Computed values

Task: estimate the r²SCAN result for MgPtIn$_{2}$ [Cmcm, orthorhombic].
Answer: electric field gradient V$_{zz}$ at Mg -2.25 ×10²¹ V/m², magnesium electric field gradient (EFG) asymmetry parameter 0.99, absolute value of the nuclear quadrupole coupling constant of magnesium 10.8 MHz, highest zero-field quadrupole resonance frequency of the Mg nuclei 2.87 MHz, electric field gradient V$_{zz}$ at In 4.88 ×10²¹ V/m² and indium electric field gradient (EFG) asymmetry parameter 0.92

Task: estimate the r²SCAN result for ordered LaIn$_{0.5}$Ga$_{0.5}$O$_{3}$ [P2$_{1}$/c, monoclinic].
Answer: electric field gradient V$_{zz}$ at La -12.6 ×10²¹ V/m², lanthanum electric field gradient (EFG) asymmetry parameter 0.16, absolute value of the nuclear quadrupole coupling constant of lanthanum 62.6 MHz, highest zero-field quadrupole resonance frequency of the La nuclei 13.4 MHz, electric field gradient V$_{zz}$ at In 1.27 ×10²¹ V/m² and indium electric field gradient (EFG) asymmetry parameter 0.95

Task: estimate the r2SCAN+U+rVV10 result for TlFeBr$_{4}$ [I4$_{1}$/amd, tetragonal].
Answer: electric field gradient V$_{zz}$ at Tl -3.21 ×10²¹ V/m², thallium electric field gradient (EFG) asymmetry parameter 0.10, electric field gradient V$_{zz}$ at Fe -1.08 ×10²¹ V/m², iron electric field gradient (EFG) asymmetry parameter 0.02, electric field gradient V$_{zz}$ at Br 22.4 ×10²¹ V/m² and bromine electric field gradient (EFG) asymmetry parameter 0.32

Q: What does r2SCAN+U give for infinite-layer SrFeO$_{2}$ [P4/mmm, tetragonal]?
A: The electric field gradient V$_{zz}$ at O is -5.35 ×10²¹ V/m², the oxygen electric field gradient (EFG) asymmetry parameter is 0.81, the absolute value of the nuclear quadrupole coupling constant of oxygen is 3.31 MHz and the highest zero-field quadrupole resonance frequency of the O nuclei is 0.905 MHz.

Task: estimate the r²SCAN result for La3CrIn3Ge2 [P-62m].
Answer: electric field gradient V$_{zz}$ at La 5.58 ×10²¹ V/m², lanthanum electric field gradient (EFG) asymmetry parameter 0.44, absolute value of the nuclear quadrupole coupling constant of lanthanum 27.8 MHz, highest zero-field quadrupole resonance frequency of the La nuclei 5.84 MHz, electric field gradient V$_{zz}$ at Cr -1.49 ×10²¹ V/m² and chromium electric field gradient (EFG) asymmetry parameter 0.00

Task: estimate the r²SCAN result for NaAgZrSe3 [P21/m].
Answer: electric field gradient V$_{zz}$ at Na 0.38 ×10²¹ V/m², sodium electric field gradient (EFG) asymmetry parameter 0.35, absolute value of the nuclear quadrupole coupling constant of sodium 0.951 MHz, highest zero-field quadrupole resonance frequency of the Na nuclei 0.485 MHz, electric field gradient V$_{zz}$ at Ag -2.33 ×10²¹ V/m² and silver electric field gradient (EFG) asymmetry parameter 0.89

Task: estimate the r²SCAN result for ZrTi2Ni2Pd2As4 [Pm].
Answer: electric field gradient V$_{zz}$ at Zr 4.80 ×10²¹ V/m², zirconium electric field gradient (EFG) asymmetry parameter 0.64, absolute value of the nuclear quadrupole coupling constant of zirconium 20.4 MHz and highest zero-field quadrupole resonance frequency of the Zr nuclei 5.73 MHz

Task: estimate the r²SCAN result for ZnZr$_{4}$N$_{3}$ [P6$_{3}$/mmc, hexagonal].
Answer: electric field gradient V$_{zz}$ at Zn -10.6 ×10²¹ V/m², zinc electric field gradient (EFG) asymmetry parameter 0.00, absolute value of the nuclear quadrupole coupling constant of zinc 31.2 MHz and highest zero-field quadrupole resonance frequency of the Zn nuclei 9.37 MHz

Task: estimate the r²SCAN result for Sc6AsP3 [P21/m].
Answer: electric field gradient V$_{zz}$ at As -4.85 ×10²¹ V/m², arsenic electric field gradient (EFG) asymmetry parameter 0.96, absolute value of the nuclear quadrupole coupling constant of arsenic 36.5 MHz and highest zero-field quadrupole resonance frequency of the As nuclei 20.8 MHz

Task: estimate the r²SCAN result for Sr6GeO8 [Fm-3m].
Answer: electric field gradient V$_{zz}$ at Sr 11.8 ×10²¹ V/m², strontium electric field gradient (EFG) asymmetry parameter 0.64, absolute value of the nuclear quadrupole coupling constant of strontium 86.7 MHz, highest zero-field quadrupole resonance frequency of the Sr nuclei 14.0 MHz and electric field gradient V$_{zz}$ at Ge 0.00 ×10²¹ V/m²

Task: estimate the r2SCAN+rVV10 result for C4H14N16O2 [P-1].
Answer: electric field gradient V$_{zz}$ at O 25.3 ×10²¹ V/m², oxygen electric field gradient (EFG) asymmetry parameter 0.29, absolute value of the nuclear quadrupole coupling constant of oxygen 15.6 MHz and highest zero-field quadrupole resonance frequency of the O nuclei 4.62 MHz

Q: What does r²SCAN give for MgMn4Rh5 [P4/mmm]?
A: The electric field gradient V$_{zz}$ at Mg is -0.08 ×10²¹ V/m², the magnesium electric field gradient (EFG) asymmetry parameter is 0.00, the absolute value of the nuclear quadrupole coupling constant of magnesium is 0.407 MHz and the highest zero-field quadrupole resonance frequency of the Mg nuclei is 0.122 MHz.

Task: estimate the r²SCAN result for Mg$_{4}$GaSn [C2/m, monoclinic].
Answer: electric field gradient V$_{zz}$ at Ga 4.88 ×10²¹ V/m², gallium electric field gradient (EFG) asymmetry parameter 0.47, absolute value of the nuclear quadrupole coupling constant of gallium 20.2 MHz, highest zero-field quadrupole resonance frequency of the Ga nuclei 10.5 MHz, electric field gradient V$_{zz}$ at Sn -9.02 ×10²¹ V/m² and tin electric field gradient (EFG) asymmetry parameter 0.50

Q: What does r²SCAN give for Ta$_{5}$CrMn$_{4}$ [P4/mmm, tetragonal]?
A: The electric field gradient V$_{zz}$ at Cr is 1.52 ×10²¹ V/m², the chromium electric field gradient (EFG) asymmetry parameter is 0.00, the absolute value of the nuclear quadrupole coupling constant of chromium is 5.50 MHz and the highest zero-field quadrupole resonance frequency of the Cr nuclei is 2.75 MHz.

Q: What does r²SCAN give for SmCoSi [P4/nmm, tetragonal]?
A: The electric field gradient V$_{zz}$ at Co is -4.38 ×10²¹ V/m², the cobalt electric field gradient (EFG) asymmetry parameter is 0.86, the absolute value of the nuclear quadrupole coupling constant of cobalt is 44.5 MHz, the highest zero-field quadrupole resonance frequency of the Co nuclei is 8.77 MHz, the electric field gradient V$_{zz}$ at Si is 0.89 ×10²¹ V/m² and the silicon electric field gradient (EFG) asymmetry parameter is 0.36.

Task: estimate the r2SCAN+rVV10 result for AgAlTeSe [I212121].
Answer: electric field gradient V$_{zz}$ at Te 16.8 ×10²¹ V/m², tellurium electric field gradient (EFG) asymmetry parameter 0.80, electric field gradient V$_{zz}$ at Se -14.1 ×10²¹ V/m² and selenium electric field gradient (EFG) asymmetry parameter 0.51

Q: What does r²SCAN give for TiGaAl [Cmcm, orthorhombic]?
A: The electric field gradient V$_{zz}$ at Ti is -2.98 ×10²¹ V/m², the titanium electric field gradient (EFG) asymmetry parameter is 0.74, the absolute value of the nuclear quadrupole coupling constant of titanium is 17.8 MHz, the highest zero-field quadrupole resonance frequency of the Ti nuclei is 3.60 MHz, the electric field gradient V$_{zz}$ at Ga is 7.49 ×10²¹ V/m² and the gallium electric field gradient (EFG) asymmetry parameter is 0.92.

Q: What does r²SCAN give for YRhGa [Pnma, orthorhombic]?
A: The electric field gradient V$_{zz}$ at Y is 3.11 ×10²¹ V/m², the yttrium electric field gradient (EFG) asymmetry parameter is 0.65, the electric field gradient V$_{zz}$ at Rh is 4.51 ×10²¹ V/m², the rhodium electric field gradient (EFG) asymmetry parameter is 0.25, the electric field gradient V$_{zz}$ at Ga is 5.68 ×10²¹ V/m² and the gallium electric field gradient (EFG) asymmetry parameter is 0.19.

Task: estimate the r²SCAN result for YScRuPt [P4mm].
Answer: electric field gradient V$_{zz}$ at Y 0.58 ×10²¹ V/m², yttrium electric field gradient (EFG) asymmetry parameter 0.00, electric field gradient V$_{zz}$ at Sc 1.77 ×10²¹ V/m², scandium electric field gradient (EFG) asymmetry parameter 0.00, absolute value of the nuclear quadrupole coupling constant of scandium 9.40 MHz and highest zero-field quadrupole resonance frequency of the Sc nuclei 2.02 MHz

Q: What does r2SCAN+rVV10 give for BNH$_{2}$Br$_{2}$ [Cmc2$_{1}$, orthorhombic]?
A: The electric field gradient V$_{zz}$ at Br is 45.8 ×10²¹ V/m², the bromine electric field gradient (EFG) asymmetry parameter is 0.09, the absolute value of the nuclear quadrupole coupling constant of bromine is 342 MHz and the highest zero-field quadrupole resonance frequency of the Br nuclei is 171 MHz.

Task: estimate the r²SCAN result for Cu$_{2}$PdGe [I$\bar{4}$m2, tetragonal].
Answer: electric field gradient V$_{zz}$ at Pd 1.23 ×10²¹ V/m², palladium electric field gradient (EFG) asymmetry parameter 0.01, absolute value of the nuclear quadrupole coupling constant of palladium 19.6 MHz, highest zero-field quadrupole resonance frequency of the Pd nuclei 5.88 MHz, electric field gradient V$_{zz}$ at Ge -1.34 ×10²¹ V/m² and germanium electric field gradient (EFG) asymmetry parameter 0.01

Q: What does r²SCAN give for VPt$_{6}$In [P4/mmm, tetragonal]?
A: The electric field gradient V$_{zz}$ at V is -3.31 ×10²¹ V/m², the vanadium electric field gradient (EFG) asymmetry parameter is 0.00, the absolute value of the nuclear quadrupole coupling constant of vanadium is 4.16 MHz, the highest zero-field quadrupole resonance frequency of the V nuclei is 0.891 MHz, the electric field gradient V$_{zz}$ at In is 2.47 ×10²¹ V/m² and the indium electric field gradient (EFG) asymmetry parameter is 0.00.

Task: estimate the r²SCAN result for MgAgZnAl$_{2}$ [I4mm, tetragonal].
Answer: electric field gradient V$_{zz}$ at Zn -5.43 ×10²¹ V/m², zinc electric field gradient (EFG) asymmetry parameter 0.00, absolute value of the nuclear quadrupole coupling constant of zinc 16.0 MHz, highest zero-field quadrupole resonance frequency of the Zn nuclei 4.80 MHz, electric field gradient V$_{zz}$ at Al -0.22 ×10²¹ V/m² and aluminum electric field gradient (EFG) asymmetry parameter 0.04

Q: What does r2SCAN+U give for MgNiP$_{2}$O$_{7}$ [C2, monoclinic]?
A: The electric field gradient V$_{zz}$ at Mg is 2.02 ×10²¹ V/m², the magnesium electric field gradient (EFG) asymmetry parameter is 0.20, the absolute value of the nuclear quadrupole coupling constant of magnesium is 9.73 MHz, the highest zero-field quadrupole resonance frequency of the Mg nuclei is 2.90 MHz, the electric field gradient V$_{zz}$ at Ni is 3.57 ×10²¹ V/m² and the nickel electric field gradient (EFG) asymmetry parameter is 0.16.

Task: estimate the r²SCAN result for LaIr$_{2}$GaSi [I4mm, tetragonal].
Answer: electric field gradient V$_{zz}$ at La -13.2 ×10²¹ V/m², lanthanum electric field gradient (EFG) asymmetry parameter 0.00, absolute value of the nuclear quadrupole coupling constant of lanthanum 66.0 MHz, highest zero-field quadrupole resonance frequency of the La nuclei 14.1 MHz, electric field gradient V$_{zz}$ at Ga 1.30 ×10²¹ V/m² and gallium electric field gradient (EFG) asymmetry parameter 0.00

Task: estimate the r2SCAN+U result for iron(III) oxyfluoride [P2$_{1}$/c, monoclinic].
Answer: electric field gradient V$_{zz}$ at Fe -3.53 ×10²¹ V/m², iron electric field gradient (EFG) asymmetry parameter 0.24, electric field gradient V$_{zz}$ at O -5.73 ×10²¹ V/m², oxygen electric field gradient (EFG) asymmetry parameter 0.57, absolute value of the nuclear quadrupole coupling constant of oxygen 3.54 MHz and highest zero-field quadrupole resonance frequency of the O nuclei 1.01 MHz

Task: estimate the r²SCAN result for Cs$_{3}$CdH$_{5}$ [I4/mcm, tetragonal].
Answer: electric field gradient V$_{zz}$ at Cd -2.02 ×10²¹ V/m² and cadmium electric field gradient (EFG) asymmetry parameter 0.00

Task: estimate the r²SCAN result for Mn$_{3}$Zn$_{2}$N [P4$_{1}$32, cubic].
Answer: electric field gradient V$_{zz}$ at Mn 3.87 ×10²¹ V/m², manganese electric field gradient (EFG) asymmetry parameter 0.28, absolute value of the nuclear quadrupole coupling constant of manganese 30.8 MHz, highest zero-field quadrupole resonance frequency of the Mn nuclei 9.11 MHz, electric field gradient V$_{zz}$ at Zn 0.78 ×10²¹ V/m² and zinc electric field gradient (EFG) asymmetry parameter 0.21

Task: estimate the r²SCAN result for SrCuAl [C2/m].
Answer: electric field gradient V$_{zz}$ at Sr -3.06 ×10²¹ V/m², strontium electric field gradient (EFG) asymmetry parameter 0.02, absolute value of the nuclear quadrupole coupling constant of strontium 22.5 MHz, highest zero-field quadrupole resonance frequency of the Sr nuclei 3.76 MHz, electric field gradient V$_{zz}$ at Cu 5.90 ×10²¹ V/m² and copper electric field gradient (EFG) asymmetry parameter 0.74

Task: estimate the r²SCAN result for NbMnSi [Pnma, orthorhombic].
Answer: electric field gradient V$_{zz}$ at Nb -2.11 ×10²¹ V/m², niobium electric field gradient (EFG) asymmetry parameter 0.68, absolute value of the nuclear quadrupole coupling constant of niobium 16.4 MHz, highest zero-field quadrupole resonance frequency of the Nb nuclei 2.62 MHz, electric field gradient V$_{zz}$ at Mn -1.24 ×10²¹ V/m² and manganese electric field gradient (EFG) asymmetry parameter 0.72

Task: estimate the r²SCAN result for Ba2Ga3Al4Sn [P-4m2].
Answer: electric field gradient V$_{zz}$ at Ba 3.52 ×10²¹ V/m², barium electric field gradient (EFG) asymmetry parameter 0.35, absolute value of the nuclear quadrupole coupling constant of barium 20.1 MHz, highest zero-field quadrupole resonance frequency of the Ba nuclei 10.2 MHz, electric field gradient V$_{zz}$ at Sn -14.4 ×10²¹ V/m² and tin electric field gradient (EFG) asymmetry parameter 0.00

Task: estimate the r2SCAN+rVV10 result for Tl$_{2}$CuHgBr$_{5}$ [Cmc2$_{1}$, orthorhombic].
Answer: electric field gradient V$_{zz}$ at Cu 4.29 ×10²¹ V/m², copper electric field gradient (EFG) asymmetry parameter 0.36, absolute value of the nuclear quadrupole coupling constant of copper 22.8 MHz and highest zero-field quadrupole resonance frequency of the Cu nuclei 11.7 MHz